{"compound": "InNbCS", "space_group": "R3m, rhombohedral", "method": "optB88-vdW", "remark": "doubtful: it includes the strain energy of another functional's geometry", "enthalpy of formation [eV per atom]": -0.3}
{"compound": "MgCo2O4", "space_group": "Pmmn", "method": "PBE", "enthalpy of formation [eV per atom]": -1.5}
{"compound": "Sn2STe", "space_group": "P4/mmm, tetragonal", "method": "r²SCAN", "enthalpy of formation [eV per atom]": -0.2}
{"compound": "zinc silicon nitride (ZnSiN2)", "space_group": "P-6m2, hexagonal", "method": "PBE+D3(BJ)", "enthalpy of formation [eV per atom]": 0.4}
{"compound": "SrLaCuO4", "space_group": "Cmcm, orthorhombic", "method": "rSCAN", "remark": "doubtful: it includes the strain energy of another functional's geometry", "enthalpy of formation [eV per atom]": -2.5}
{"compound": "AgIn2Sn", "space_group": "Cmmm, orthorhombic", "method": "PBE", "enthalpy of formation [eV per atom]": 0.1}
{"compound": "AuBiF4", "space_group": "Cmmm, orthorhombic", "method": "rev-vdW-DF2", "enthalpy of formation [eV per atom]": -1.6}
{"compound": "TaVN2", "space_group": "P3m1, trigonal", "method": "SCAN", "remark": "doubtful: it includes the strain energy of another functional's geometry", "enthalpy of formation [eV per atom]": -1.1}
{"compound": "nickel(II) sulfide (NiS)", "space_group": "Cmc2_1, orthorhombic", "method": "PET-OMat-S (machine-learned potential)", "enthalpy of formation [eV per atom]": -0.3, "expt.": "NiS (α): formation enthalpy = -82 kJ/mol, or -0.425 eV/atom"}
{"compound": "NaBiTe2", "space_group": "P3m1", "method": "PET-OMat-S (machine-learned potential)", "enthalpy of formation [eV per atom]": -0.4}
{"compound": "SnSiGe2", "space_group": "P31m, trigonal", "method": "PET-OMat-S (machine-learned potential)", "enthalpy of formation [eV per atom]": 0.1}
{"compound": "Sr3HfMn2O9", "space_group": "P4/mmm", "method": "PBEsol", "remark": "not the ground state", "enthalpy of formation [eV per atom]": -2.7}